Simulation summary

gas-phase ligand exchange MoHCp(CO)3 + SiH2Cl2 → MoCpCl(CO)3 + SiH3Cl | PW6B95-D3(BJ)//ωB97X-D3(BJ) (remark: not checked against measurements) | ΔH of reaction at 298 K: 54.0 kJ/mol